We ran ωB97M-V/SMD//B3LYP-D4 on the cleavage of the Hf–O bond by aqueous HF2⁻ in the Hf(OH)3-OHf(OH)3 cluster model of HfO2 (3 additional explicit water molecules, 1 M etchant, pathway in which the metal first binds the incoming group) (remark: this method missed its lab check; the metal has fewer neighbors than in many solids, so may react far more easily than its film; the metal may hold too few waters; ωB97M-V's barriers on metals are below measured ones; forms with a further bridge, which can be much lower, were left out) and found that its Δ‡G at 25 °C (greatest increase from the reactants or any preceding local minimum) is 60.6 kJ/mol and its base-10 logarithm of the per-bond Eyring rate in s⁻¹ at 25 °C and an etchant concentration of 1 mol L⁻¹ is 2.2. When diffusion of the interstitial C along the coincidence interface of tetragonal WSi2(110) with Si-terminated 3C-SiC(111) (near-coincidence 4:9 cell, rotated through 0.2°, SiC layer under -1.7% and -2.5% in-plane strain) is calculated with DFT-PBEsol (remark: the same calculation in r2SCAN missed its lab check; an idealized interface), the migration energy along [-111] is 1.96 eV, the Em (in-plane, ⊥ [-111]) is 1.96 eV, the migration barrier along the easiest direction, referenced to bulk is 1.03 eV and the migration barrier in the easiest direction minus the bulk's, plus the segregation energy is -2.89 eV. When the band of the O-H stretch of weakly hydrogen-bonded OH bonded to Zr (one mode per cell) at the reacting site after the step O-HfCl3* + H2O → O-HfCl2(OH)* + HCl (earlier: HfCl4 binds at O-H and loses Cl as HCl) on hydroxylated monoclinic ZrO2(-111) slab carrying 4.5 bridging OH groups per square nanometer (in-plane cell area of 1.3 nm²) is calculated with rev-vdW-DF2 (remark: such values missed their lab check in r2SCAN+rVV10; the product may have lower forms), the ν̃_harm is 3627 cm⁻¹. We ran r²SCAN+rVV10//rev-vdW-DF2 on the surface reaction Mo(NH3)(CO)5(ads) → Mo(NH2)(CO)5(ads) + H(ads) on the Mo/N-terminated (001) plane of β-Mo2N (remark: this method puts whole depositions too far uphill) and found that its reaction energy relative to isolated adsorbed species, without coadsorbate interactions is 0.18 eV. We ran r²SCAN ΔSCF on an O atom (of a hydroxyl; neighbours Ga at 1.93 Å (which has 5 O), Zn at 2.02 Å (5 O), Zn at 2.14 Å (4 O); H at 0.983 Å; 0.98 Å from the defect) at interstitial H (charge +1; as a hydroxyl; nearest metals Zn at 2.3 Å, Ga at 2.6 Å, Ga at 2.6 Å, Zn at 2.6 Å and Zn at 2.7 Å) in amorphous gallium-zinc oxide (1:1 Ga:Zn) (remark: a learned potential made the glass; without the cell's charged background, about 0.2 eV higher per unit of positive charge) and found that its O 1s core-level shift (CLS) from the mean O binding energy in the pristine film is 1.14 eV. We ran rev-vdW-DF2//r²SCAN+rVV10 on hydroxylated monoclinic HfO2(001) (7.6 bridging OH per nm²) with adsorbed NF3 (coverage 0.95 per nm², reacted: split into NO (with O from the surface, on O) and 3 × F (on Hf), 3 F-N bonds opened) (remark: not checked against measurements; other products may be lower) and found that its ΔE_ads, reactive, from the gas phase (exothermic < 0) is -5.31 eV. When an O atom (neighbours In at 2.10 Å (which has 5 O), In at 2.15 Å (5 O), In at 2.17 Å (6 O), In at 2.18 Å (6 O)) in amorphous In2O3 (pristine structure from quench run 6, 1 eV line broadening, absolute energy scale set by the measured peak of ZnO) is calculated with LAK with a full core hole on r²SCAN geometries (remark: not checked against measurements; a learned potential made the glass), the O K-edge XANES peak height (absolute cross section, peak 1 of 4) is 1.22 Mb, the σ_abs at O K-edge peak 2 of 4 is 0.58 Mb, the photoabsorption cross-section σ at the 3rd of 4 O K-edge peaks is 0.63 Mb and the O K-edge absorption cross section at the 4th of 4 peaks is 0.40 Mb. When a Mn atom occupying a Si lattice site in 3C-silicon carbide (3C polytype, charge 0, spin 3/2, about Cs symmetry, nucleus: Si with 4 C at 1.87 to 1.89 Å, 3.12 Å from the atom with the most spin, mean of 2 alike) is calculated with DD-PBE0 on HSE06 geometries, the spin density integrated over the atom's Voronoi cell is 0.021 electrons. We ran DFT-HSE06 on Si on C's site near the interface of SiO2 on the polar faces of 4H-SiC (model 3) (0.7 Å into the 4H-SiC from interface 1, the Si face, (0001), of 4H-SiC against SiO2, at a site bonded to 4 Si, Fermi level at the VBM of 4H-SiC, against Si and graphite) (remark: one site in one model; not checked against measurements) and found that its formation energy, charge state +2 is 2.56 eV, its formation energy, charge state +1 is 2.64 eV and its formation energy, charge state 0 is 2.64 eV. When a regular Al-O bond near the interface of Al2O3 on GaN(0001) (1.1 Å into the amorphous Al2O3 from interface 2, the N face, (000-1), of GaN against Al2O3, total charge 0, reaction: among the atoms of Al-O + HF, a step that breaks Al-O and O-H and forms Al-O and O-H) is calculated with RPBE (remark: one path at one site in one model; not checked against measurements), the energy difference between final and initial states, E_f − Ei is 0.37 eV. When an O atom (bonded to 4 In; 3.84 Å from the defect) at an O vacancy holding one H (charge -1; as H on metal; the missing O was bonded to 2 In and 1 Ga; nearest metals In at 1.6 Å, In at 2.1 Å, Ga at 2.4 Å, Zn at 3.6 Å and In at 3.9 Å) in amorphous 10:1:1 indium-gallium-zinc oxide is calculated with DFT-r2SCAN (remark: such values missed their lab check; a learned potential made the glass; it may ionize in a larger cell; metals trap two of the electrons, and in HSE06 such forms are almost never as stable as charge +1), the ¹⁷O quadrupole coupling constant (C_Q) is 1.96 MHz and the quadrupolar asymmetry is 0.74. When an In atom (bonded to 4 O; to 5 O without the defect; 2.62 Å from the defect) at an O vacancy holding two H (charge +2; as one H on metal and a hydroxyl; the missing O was bonded to 1 In and 2 Ga; nearest metals Ga at 1.8 Å, In at 2.2 Å, Ga at 2.5 Å, Ga at 3.4 Å and Ga at 3.8 Å) in amorphous In-Ga-Zn oxide (In:Ga:Zn = 2:3:1) is calculated with DFT-r2SCAN (remark: such values missed their lab check, which had only other elements; a learned potential made the glass), the ¹¹⁵In nuclear quadrupole coupling constant (C_Q) is 440 MHz and the quadrupolar asymmetry is 0.73. When the reaction Cu(hfac)(cod)* → Cu(CF3C(O)CC(CF3)O)(cod)* + H* on Al/Cu-terminated η2-CuAl(001) (axes b < c < a) (cod: 1,5-cyclooctadiene, hfac: hexafluoroacetylacetonate) is calculated with harmonic transition-state theory on rev-vdW-DF2 (remark: this method missed its lab check on barriers; it probably has a faster way to split), the log₁₀(k_−1/s⁻¹), reverse step, per site with θ = 1 for each reacting adsorbate, T = 300 °C is -1.1 and the log10 of the probability of reaction per surface impingement from the gas at 300 °C is 0.0. When a Ga atom (bonded to 4 O at 1.83 to 1.91 Å) (the lower in coupling of 2 such) in amorphous indium-gallium oxide (1:5 In:Ga) (pristine, quenched model 5) is calculated with r²SCAN with semicore states (remark: such values missed their lab check; a learned potential made the glass), the ⁷¹Ga quadrupole coupling constant (C_Q) is -17.9 MHz. We ran harmonic transition-state theory on rev-vdW-DF2 on the reaction Mo((CH3)3CN)2Cl2* → Mo(CH3C(CH2)(CH3)N)((CH3)3CN)Cl2* + H* on Mo(110) precovered with 3.4 C2H5 per nm² (in-plane cell area 1.75 nm²) (remark: this method missed its lab check on clean surfaces' barriers; it may split as it lands; may be too fast, as any rise to the separated fragments isn't counted) and found that its log10(kf/s⁻¹) at 200 °C is 6.7, its log10(kf/s⁻¹) at 300 °C is 7.7 and its log10(kf/s⁻¹) at 400 °C is 8.4. We ran LAK ΔSCF on r²SCAN geometries on an O atom (bonded to 2 Al at 1.70 to 1.72 Å with an angle of 142°; 3.1 Å from the defect's centre; 2.7 Å into the amorphous Al2O3 from the electrode's outer plane) at Si on Mo's site (0.3 Å into the electrode from the electrode's outer plane) in a stack of Mo(110)–amorphous Al2O3–Mo(110) junction with O added at an areal density of 6.2 nm⁻² (remark: atoms' shifts narrowly missed their lab check; one small model of the interface; the stack has a lower, rebuilt form) and found that its ΔEB(O 1s) relative to the same atom in the defect-free system is -0.65 eV.